[DFT (PBEsol)] Ag₄Pt₈Se₁₅S (Pm): electronic DOS in a window of about ±0.4 eV centered on the Fermi energy = 0.445 states/eV per atom